DFT results

V₂Sb (I4/mmm) / PBEsol / magnetization M: 0.00 μB per atom